[r²SCAN] La6O12Pa (space group R-3, #148): density = 6.53 g/cm³, energy above competing phases = 27 meV/atom, cohesive energy = 7.04 eV/atom, states at Fermi level = 0.53 per eV per atom
[r²SCAN] KSc4As3Te2 (space group R-3m): density = 4.71 g/cm³, energy above competing phases = 45 meV/atom, cohesive energy = 4.52 eV/atom, states at Fermi level = 0.13 per eV per atom
[r²SCAN] Fe2Pt4Si (space group P4/mmm, #123): density = 14.92 g/cm³, energy above competing phases = 27 meV/atom, cohesive energy = 5.74 eV/atom, states at Fermi level = 0.41 per eV per atom
[r²SCAN] Nd2O3 (space group Pnma, #62), non-spin-polarized: density = 7.60 g/cm³; vs experimental value: Nd2O3 (hexagonal, P-3m1): density = 7.24 g/cm³ (298 K)
[r2SCAN+rVV10] Ag2Te (space group P212121): density = 8.34 g/cm³, energy above competing phases = 6 meV/atom, cohesive energy = 3.01 eV/atom; vs experimental value: Ag2Te (P21/c): cohesive energy = 2.82 eV per atom (heats of formation); Ag2Te (hessite, P21/c): density = 8.4 g/cm³
[r²SCAN] CoAlO3 (space group C2/m): density = 4.79 g/cm³, energy above competing phases = 90 meV/atom, cohesive energy = 5.59 eV/atom
[r²SCAN] Al8SnO14 (space group C2/m): density = 3.99 g/cm³, energy above competing phases = 92 meV/atom, cohesive energy = 6.15 eV/atom
[r²SCAN] Ca2BeN2 (space group Ibam): density = 3.19 g/cm³, energy above competing phases = 138 meV/atom, cohesive energy = 4.51 eV/atom
[r²SCAN] C13Ti3W10 (space group R-3m, #166): density = 13.28 g/cm³, energy above competing phases = 3 meV/atom, cohesive energy = 7.79 eV/atom, states at Fermi level = 0.11 per eV per atom
[BEEF-vdW] Au2Nb (space group P6/mmm, #191): density = 15.05 g/cm³, energy above competing phases = 25 meV/atom, states at Fermi level = 0.31 per eV per atom
[r²SCAN] AuB3Sc2 (space group P-3m1, #164): density = 7.15 g/cm³, energy above competing phases = 113 meV/atom, cohesive energy = 5.79 eV/atom, states at Fermi level = 0.41 per eV per atom
[r²SCAN] Ti4C3N (space group Pm-3m): density = 5.04 g/cm³, energy above competing phases = -2 meV/atom, cohesive energy = 7.05 eV/atom, states at Fermi level = 0.21 per eV per atom
[GGA-PBEsol] W3Al (space group P4/nmm): density = 15.59 g/cm³, energy above competing phases = 37 meV/atom, states at Fermi level = 0.54 per eV per atom
[r²SCAN] Bi2NiO4 (space group P4/ncc): density = 8.79 g/cm³, energy above competing phases = 18 meV/atom, cohesive energy = 4.15 eV/atom
[r²SCAN] Hf2O6Zr (space group P-31m, #162): density = 8.06 g/cm³, energy above competing phases = 146 meV/atom, cohesive energy = 7.58 eV/atom
[r²SCAN] Nb4O12Sr3 (space group Pmma, #51): density = 5.37 g/cm³, energy above competing phases = -1 meV/atom, cohesive energy = 6.56 eV/atom, states at Fermi level = 0.22 per eV per atom
[r²SCAN] SiC (space group R-3m): density = 3.16 g/cm³, energy above competing phases = 135 meV/atom, cohesive energy = 6.30 eV/atom; vs experimental value: SiC (alpha, wurtzite, P63mc): density = 3.21 g/cm³ (300 K); SiC (phase not stated): cohesive energy = 1180 kJ/mol, or 6.115 eV per atom
[r²SCAN] Na10Sb9Te20Y (space group C2/c, #15): density = 5.21 g/cm³, energy above competing phases = 8 meV/atom, cohesive energy = 2.72 eV/atom
[r²SCAN] CsSc10Te12 (space group P2/m, #10): density = 5.03 g/cm³, energy above competing phases = 12 meV/atom, cohesive energy = 4.36 eV/atom, states at Fermi level = 0.58 per eV per atom
[r²SCAN] KNO2Zr2 (space group P6_3mc, #186): density = 5.50 g/cm³, energy above competing phases = 48 meV/atom, cohesive energy = 6.26 eV/atom
[r²SCAN] Fe14GaSi (space group P4/mmm, #123): density = 7.63 g/cm³, energy above competing phases = 64 meV/atom, cohesive energy = 4.59 eV/atom, states at Fermi level = 0.49 per eV per atom
[r²SCAN] CTaTi (space group F-43m, #216): density = 9.85 g/cm³, energy above competing phases = 94 meV/atom, cohesive energy = 7.39 eV/atom, states at Fermi level = 0.69 per eV per atom
[r²SCAN] Ba2MnO6Ti (space group R3m, #160): density = 6.01 g/cm³, energy above competing phases = -3 meV/atom, cohesive energy = 5.93 eV/atom
[r2SCAN+rVV10] I3InNa (space group R-3, #148): density = 4.42 g/cm³, energy above competing phases = 28 meV/atom, cohesive energy = 2.54 eV/atom